| Compound | Symmetry | Functional | Bulk elastic modulus [GPa] |
|---|---|---|---|
| Sr2AuN | Cmcm | DFT-r2SCAN | 52 |
| Cu$_{6}$FeO$_{8}$ | Fm$\bar{3}$m | r²SCAN+U | 152 |
| Mg$_{2}$SeS | R$\bar{3}$m | DFT-r2SCAN | 72 |
| Ti$_{3}$TaAl$_{2}$C$_{2}$ | P3m1 | DFT-r2SCAN | 162 |